Computed values

When GeTiO4 in P312 ((0001) biaxial strain, ε = +0.5%) is calculated with rigid-ion Morse (force field) (remark: doubtful), the strain energy per atom is 0.584 meV/atom and the mean biaxial stress (tension positive) is 0.850 GPa.